First-principles data

ruthenium acetylacetonate Ru(acac)3 on ruthenium (10-15) precovered with aluminum at 5.9 atoms/nm² (1.69 nm² cell, acac: acetylacetonate) was studied in rev-vdW-DF2 (remark: this method missed its lab check on clean surfaces), where its adsorption energy (negative if bound) equals -2.84 eV.